DFT results

r2SCAN+rVV10 with HSE06 band edges run on film of rock-salt CdO(100) on cubic GaP(100) finished: valence band offset ΔE_v (positive if lower in GaP) = -1.20 eV, conduction band offset ΔE_c (positive if lower in GaP) = -2.54 eV
r2SCAN+rVV10 run on film of cubic GaP(110) on wurtzite-derived Zn2PN3(100) finished: interface separation energy = 0.949 J m⁻², shortest distance across the interface = 1.75 Å, interface dipole = 0.697 eV